When 4H-SiC(000-1) with one H per top C atom, after an uptake of 1.0 HCl nm⁻² (0.98 nm² cell) is calculated with r2SCAN+rVV10 (remark: a rebuilt layer, which a real surface needn't reach; on the hexagonally stacked one of this polytype's two terraces; this method missed its lab check on level shifts), the shift of the vacuum level from the unmodified surface, relative to the potential deep in the slab is 0.74 eV.